| Formula | Space group | Method | Result |
|---|---|---|---|
| Y5SbTe4 | I4/mmm, no. 139 | r²SCAN | magnetization M 0.00 μ_B/atom |
| CrNb7Si8O32 | I-42m, no. 121 | r²SCAN | formation energy -2.79 eV/atom |